Calculated properties

Formula	Case	Functional	Remark	IP (bulk VBM, P⁺ surface) [eV]	E_vac − E_VBM(bulk) at the negative polar surface [eV]
a free-standing (011) film of 8 cation layers cut from polar orthorhombic (Pca21) HfO2	polar axis c, with 1 × (O replaced by N on the positive face and H⁺ added on the negative face) per 37 Å² cell	r2SCAN+rVV10	the same calculation in HSE06 missed its lab check; sensitive to the arrangement of H; the k-mesh can miss a band edge	6.46	6.17